Simulation summary

monoclinic Fe₂As₂O₇ (P2₁/c, no. 14), constrained to the Fe₂P₂O₇ lattice; DFT-HSE06; largest spin moment on one atom 3.496 μB
orthorhombic Li₂HgGeS₂Se₂ (Fmm2, no. 42), +1% isotropic strain within the (001) plane; DFT-r2SCAN; calculated smallest direct gap 1.488 eV
CoPt2Fe (P4/mmm); EAM (force field); volume 12.8 Å³ per atom
orthorhombic RuSi (Pmmn, no. 59); vdW-DF-cx; density of states within about 0.2 eV of the Fermi level 0.493 states/eV per atom; mean Fermi velocity 3.771 10⁵ m/s